At the r²SCAN level, Ni2ZrSi2 [I4/mmm] shows a mean interband ε″ (800–2500 nm) of 18. According to r²SCAN+rVV10, CuNiSr2Sb2 [P-6m2] has a mean interband ε″ (800–2500 nm) of 11. At the r²SCAN level, FeMnCr6 [P4/mmm] shows a mean interband ε″ (800–2500 nm) of 24. At the r²SCAN level, CuEuP [P63/mmc] shows a mean interband ε″ (800–2500 nm) of 9.0. At the r²SCAN level, Sc4MgGa3 [R-3m] shows a mean interband ε″ (800–2500 nm) of 18. According to r²SCAN, AgPd8Mg2 [C2/m] has a mean interband ε″ (800–2500 nm) of 46. At the r²SCAN level, Nb2CrB2 [P4/mbm] shows a mean interband ε″ (800–2500 nm) of 46. At the r²SCAN level, Sc2TiNi3 [Immm] shows a mean interband ε″ (800–2500 nm) of 35. According to r²SCAN, CuPt3Ca3As4 [Pmmm] has a mean interband ε″ (800–2500 nm) of 21. According to r²SCAN, SnRh5Mg2P2 [P4/mbm] has a mean interband ε″ (800–2500 nm) of 31. According to r²SCAN, CoNbB4 [P6/mmm] has a mean interband ε″ (800–2500 nm) of 40. According to r²SCAN, Ga13Nb5 [Cmmm] has a mean interband ε″ (800–2500 nm) of 17. According to r²SCAN, OsRuLa2P2O2 [P-4m2] has a mean interband ε″ (800–2500 nm) of 3.0. At the r²SCAN level, MgZn3Sb3 [R-3] shows a mean interband ε″ (800–2500 nm) of 13. According to r²SCAN, GaPr [Cmcm] has a mean interband ε″ (800–2500 nm) of 24. At the r²SCAN level, Ni2Pd3Cu [P4/mmm] shows a mean interband ε″ (800–2500 nm) of 40. At the r²SCAN level, Pd15Mg4Sb [P4/mmm] shows a mean interband ε″ (800–2500 nm) of 44. At the r²SCAN level, Ru3NbZr2 [Cmmm] shows a mean interband ε″ (800–2500 nm) of 35. According to r²SCAN, AuIrSr2C [P4/mmm] has a mean interband ε″ (800–2500 nm) of 5.8. According to r²SCAN, Ag5Cu [Cm] has a mean interband ε″ (800–2500 nm) of 3.5. At the r²SCAN+rVV10 level, SrBi2As2 [R-3m] shows a mean interband ε″ (800–2500 nm) of 24. At the r²SCAN level, Ni2ZrY [P21/m] shows a mean interband ε″ (800–2500 nm) of 40. At the r²SCAN level, InPt8La3 [R3m] shows a mean interband ε″ (800–2500 nm) of 34. At the r²SCAN level, ZrRhIn2 [I4/mmm] shows a mean interband ε″ (800–2500 nm) of 40.